DFT results

- Li4NH (lithium nitride hydride) (I41/a): PBE+D4 computed band gap Eg 2.01 eV